Calculated properties

## Al2TaC2 (C2/m), C2/m order
HSE06 results
remark: doubtful: it includes the strain energy of another functional's geometry
relative energy E_rel (reference: C2/c ordering): 4.997 meV atom⁻¹